First-principles data

Task: estimate the GGA-PBE result for a (112̄0) slab of rhombohedral NbSiC₂ (space group #160) (4.8 Å film).
Answer: surface energy σ 1.7 J m⁻²

Task: estimate the GGA-PBE result for a neutral lithium interstitial defect in orthorhombic Al₃PAs₂ (space group #21) (24-atom cell).
Answer: maximum host-atom displacement 0.066 Å

Task: estimate the GGA-PBEsol result for a (101) slab of L10 AuAg (14.4 Å film).
Answer: electron work function 4.9 eV

Q: What does DFT-LDA give for rhombohedral Ag₃In₂ (space group #166) (remark: doubtful: it includes the strain energy of another functional's geometry)?
A: The ΔEf is 0.0 eV atom⁻¹.